DFT results

## A15 Cr3Rh (space group Pm-3n), Y substituting for Rh, 12.5% Y
r²SCAN results
average DOS within approximately ±0.4 eV of the Fermi level: 1.257 states/eV per atom

## Sn3Si7 (space group Imm2), neutral Sn vacancy (site 2 of 3), 30-atom cell
r²SCAN results
average DOS within approximately ±0.4 eV of the Fermi level: 0.120 states/eV per atom

## CaMgSn (space group Pnma, orthorhombic), Cd_{Mg}, doped with 12.5% cadmium
r²SCAN results
average DOS within approximately ±0.4 eV of the Fermi level: 0.125 states/eV per atom

## L12 Ni3Sn (space group Pm-3m, cubic)
DFT-LDA results
remark: doubtful: the average over energy may be far from the value at the Fermi level itself, and can even change the other way
average DOS within approximately ±0.4 eV of the Fermi level: 0.880 states/eV per atom

## YScRuAg (space group P4mm, tetragonal), neutral Y_{i}, 32-atom supercell
r²SCAN results
average DOS within approximately ±0.4 eV of the Fermi level: 0.540 states/eV per atom

## ZrCoC (space group P-62m, hexagonal), neutral V_{Co}, 27-atom supercell
GGA-PBEsol results
average DOS within approximately ±0.4 eV of the Fermi level: 0.532 states/eV per atom
spin polarisation of the electronic states near the Fermi level: 8.15 %
total spin moment m_s of the cell: 3.631 μ_B
maximum local spin moment: 0.699 μ_B

## Zr2Sb (space group I4/mmm), neutral Zr vacancy (5-fold site), 30-atom cell
GAM results
average DOS within approximately ±0.4 eV of the Fermi level: 0.754 states/eV per atom

## ordered Ag3Ga0.5Al0.5 (space group P4/mmm, tetragonal), Li_{Ag} (next to 8 Ag and 4 Ga), 1/24 substitution
r²SCAN+D3(BJ) results
average DOS within approximately ±0.4 eV of the Fermi level: 0.276 states/eV per atom

## La2NiAgZn (space group P21/m, monoclinic)
r²SCAN+rVV10 results
average DOS within approximately ±0.4 eV of the Fermi level: 0.729 states/eV per atom

## Ti2TaW2N5 (space group P3m1, trigonal)
r²SCAN+SOC results
average DOS within approximately ±0.4 eV of the Fermi level: 0.416 states/eV per atom

## TiPd8 (space group I4/mmm, tetragonal), neutral V_{Pd} (next to 10 Pd and 2 Ti), 27-atom supercell
r²SCAN results
average DOS within approximately ±0.4 eV of the Fermi level: 0.813 states/eV per atom

## CaCu4In (space group F-43m), Ti substituting for Ca, 1 in 4
GGA-PBEsol results
average DOS within approximately ±0.4 eV of the Fermi level: 0.401 states/eV per atom

## IrPt2CuAl8 (space group C222, orthorhombic), neutral Cu_{Pt} (next to 8 Al and 2 Ir), 36-atom supercell
r²SCAN results
average DOS within approximately ±0.4 eV of the Fermi level: 0.384 states/eV per atom

## L12-ordered Fe3Pt, Hf_{Fe}, 1/24 substitution
r²SCAN results
remark: doubtful: the cells may differ in a second way, such as a distortion that only some of them made, so their differences needn't come from the stated change
average DOS within approximately ±0.4 eV of the Fermi level: 0.709 states/eV per atom
spin polarisation of the electronic states near the Fermi level: -68.96 %
total spin moment m_s of the cell: 69.83 μ_B
maximum local spin moment: 3.284 μ_B

## Rh4Cu2Ag3 (space group Immm, orthorhombic)
GGA-PBEsol results
average DOS within approximately ±0.4 eV of the Fermi level: 1.188 states/eV per atom
E_mix (ref. Rh4Cu5 and Rh4Ag5, both I4/mmm): 34.86 meV atom⁻¹

## Ti3Bi (space group C2, monoclinic), neutral V_{Bi}, 32-atom supercell
MVS results
average DOS within approximately ±0.4 eV of the Fermi level: 0.947 states/eV per atom

## Zr4CoPd (space group P4/mcc, tetragonal)
HSE results
average DOS within approximately ±0.4 eV of the Fermi level: 0.806 states/eV per atom

## Hf3Zr3PdSb2 (space group P31m, trigonal), neutral Hf_{Zr}, 27-atom supercell
HSE results
average DOS within approximately ±0.4 eV of the Fermi level: 0.465 states/eV per atom

## La2Au4Ga3Sb (space group P-4m2, tetragonal)
BEEF-vdW results
average DOS within approximately ±0.4 eV of the Fermi level: 0.522 states/eV per atom

## Hf3MnPd2 (space group P4mm)
AM05 results
average DOS within approximately ±0.4 eV of the Fermi level: 0.705 states/eV per atom
spin polarisation of the electronic states near the Fermi level: -5.57 %
maximum local spin moment: 3.273 μ_B

## CaCu2Al2 (space group I4/mmm, tetragonal), Ga_{Al}, 1/10 substitution
DFT-LDA results
average DOS within approximately ±0.4 eV of the Fermi level: 0.484 states/eV per atom

## Hf9Re4O3 (space group P63/mmc), neutral Re interstitial, 32-atom cell
GGA-PBEsol results
average DOS within approximately ±0.4 eV of the Fermi level: 0.613 states/eV per atom

## MoWCo3Pt4 (space group Cm)
TM results
average DOS within approximately ±0.4 eV of the Fermi level: 0.751 states/eV per atom
spin polarisation of the electronic states near the Fermi level: -37.71 %
maximum local spin moment: 1.566 μ_B

## LaPd6Bi (space group P4/mmm, tetragonal), Sn_{Bi}, 1/4 substitution
HSE results
average DOS within approximately ±0.4 eV of the Fermi level: 0.271 states/eV per atom